Simulation summary

r²SCAN run on LiNbO3-type MgTiO3, Te_Mg, 1 in 8 finished: lattice parameter along the a axis = 5.144 Å, c-axis lattice parameter = 13.74 Å, average distance from the dopant site to its 6 nearest neighbors = 2.145 Å, relative change in volume per atom = 3.007 %
DFT-LDA run on CsBi2F7, slab cut parallel to the (100) plane, about 7 Å thick (on the ordered crystal's own axes), with Br for the outermost F finished: valence band maximum below the vacuum level = 7.37 eV
GW (G₀W₀@r²SCAN) run on LaTlSeTe in R3m finished: theoretical band gap = 1.95 eV
r²SCAN run on Na2LiCa6N3Te3 in C2/m finished: hole eff. mass (directional harmonic avg.) = 0.449 m0, mixing energy relative to LiCa2NTe and NaCa2NTe in the P4/mmm structure = 0.866 meV per atom
r²SCAN run on RbAgS3 in C2/c, (001) surface, 7.0 Å film finished: EA = 2.96 eV
r²SCAN+rVV10 run on CoCu3Sn6 (001) in P2_1/c, 13.7 Å film (remark: doubtful: it includes the strain energy of another functional's geometry) finished: surface energy per unit area = 0.99 J/m2
HSE run on BaCaAs2 (11-20) in P-6m2, 14.2 Å film finished: theoretical minimum vertical band gap = 0.555 eV
HSE run on SrCuO2 in Cmcm, Re_Cu, 1 in 8 (remark: doubtful: the cells may be in different spin or electronic states, so their differences needn't come from the stated change) finished: substitutional energy = -2.63 eV
SG4 run on Ta4MoVC6 (110) in C2/m, 8.8 Å film finished: DOS within ~0.2 eV of E_F = 0.493 states/eV per atom
r²SCAN run on Y2GaSnGe in P2_1/m, Li_Ga, 1 in 6 finished: lattice parameter along the a axis = 4.254 Å, lattice parameter b = 8.645 Å, c-axis lattice parameter = 6.322 Å, average distance from the dopant site to its 9 nearest neighbors = 2.989 Å, relative change in volume per atom = 0.090 %
HSE run on WSi (100) in P4/nmm, 11.0 Å film finished: DOS within ~0.2 eV of E_F = 0.385 states/eV per atom
HSE run on Pt2Zn4AlSi (11-20) in P-6m2, 10.4 Å film finished: theoretical band gap = 0.00 eV